Calculated properties

SrSn3 (R-3m) | DFT (r2SCAN) | modulus of elasticity in shear: 14 GPa | tensile modulus: 36 GPa
K3Ag2 (C2/c, #15) | DFT (r2SCAN) | modulus of elasticity in shear: 5 GPa | tensile modulus: 13 GPa
Ba4Al4SnSi3 (P-6m2, #187) | r²SCAN+rVV10 | modulus of elasticity in shear: 38 GPa | tensile modulus: 92 GPa
Sr6PbFe4O10Br4Cl2 (P-4m2, #115) | r²SCAN+U | modulus of elasticity in shear: 18 GPa | tensile modulus: 48 GPa
Zr2O3S (P4/nmm) | DFT (r2SCAN) | modulus of elasticity in shear: 105 GPa | tensile modulus: 269 GPa
CsRh2P2 (I4/mmm, #139) | DFT (r2SCAN) | modulus of elasticity in shear: 40 GPa | tensile modulus: 99 GPa
LaAcSb2 (R-3m, #166) | DFT (r2SCAN) | modulus of elasticity in shear: 32 GPa | tensile modulus: 80 GPa
Pd2Be3B (R-3m, #166) | DFT-LDA | modulus of elasticity in shear: 70 GPa | tensile modulus: 189 GPa
YCr(BO3)2 (R-3) | r²SCAN+U | modulus of elasticity in shear: 78 GPa | tensile modulus: 205 GPa
CaAg4Sb2 (R-3m, #166) | DFT (r2SCAN) | modulus of elasticity in shear: 15 GPa | tensile modulus: 41 GPa
Mg2Zr6N7H (Fm-3m, #225) | DFT (r2SCAN) | modulus of elasticity in shear: 131 GPa | tensile modulus: 329 GPa
MgSn2Sb2 (Cmc2_1, #36) | r²SCAN+rVV10 | modulus of elasticity in shear: 15 GPa | tensile modulus: 39 GPa
MnP-type IrSi | DFT (r2SCAN) | modulus of elasticity in shear: 96 GPa | tensile modulus: 252 GPa
Na2MgNbS2F3 (P-6m2, #187) | DFT (r2SCAN) | modulus of elasticity in shear: 42 GPa | tensile modulus: 106 GPa
BaCu2SiTe4 (P3121) | r²SCAN+rVV10 | modulus of elasticity in shear: 23 GPa | tensile modulus: 59 GPa
CdZnSeS (R3m, #160) | DFT (r2SCAN) | modulus of elasticity in shear: 22 GPa | tensile modulus: 59 GPa
ZnAlAsSe (R3m, #160) | r²SCAN+rVV10 | modulus of elasticity in shear: 37 GPa | tensile modulus: 95 GPa
CsAg3Hg2SnAs4Se12 (P1, #1) | r²SCAN+rVV10 | modulus of elasticity in shear: 9 GPa | tensile modulus: 25 GPa
Pr2Zn4AsSe3S2 (R3m) | DFT (PBEsol) | modulus of elasticity in shear: 32 GPa | tensile modulus: 83 GPa
CuAl4 (Cmmm) | DFT (r2SCAN) | modulus of elasticity in shear: 29 GPa | tensile modulus: 78 GPa
CeVO3 (Pnma, #62) | r²SCAN+U | modulus of elasticity in shear: 86 GPa | tensile modulus: 223 GPa
LaZnSnAs (I4/mmm, #139) | r²SCAN+rVV10 | modulus of elasticity in shear: 34 GPa | tensile modulus: 87 GPa
Sc2Ge2O7 (P4_32_12, #96) | r²SCAN+rVV10 | modulus of elasticity in shear: 75 GPa | tensile modulus: 196 GPa
In4C6Te5 (P3m1, #156) | r²SCAN+rVV10 | modulus of elasticity in shear: 22 GPa | tensile modulus: 58 GPa
NaBaBr3 (Cmcm, #63) | DFT (r2SCAN) | modulus of elasticity in shear: 11 GPa | tensile modulus: 28 GPa
Ag2Pb2Te2Se (R-3m, #166) | r²SCAN+rVV10 | modulus of elasticity in shear: 19 GPa | tensile modulus: 51 GPa
Sc13Ni4Ga3 (P4_2/nmc, #137) | DFT (r2SCAN) | modulus of elasticity in shear: 33 GPa | tensile modulus: 86 GPa
FeCo6Ni (Fm-3m, #225) | DFT (r2SCAN) | modulus of elasticity in shear: 95 GPa | tensile modulus: 248 GPa
CuRhO2 (Pmna, #53) | r²SCAN+U | modulus of elasticity in shear: 32 GPa | tensile modulus: 90 GPa
V2Mo2O11 (P-1) | r²SCAN+U | modulus of elasticity in shear: 43 GPa | tensile modulus: 110 GPa
InSnTaO6 (P312, #149) | DFT (r2SCAN) | modulus of elasticity in shear: 115 GPa | tensile modulus: 294 GPa
B2O3NH3 (R3, #146) | DFT (r2SCAN) | modulus of elasticity in shear: 26 GPa | tensile modulus: 69 GPa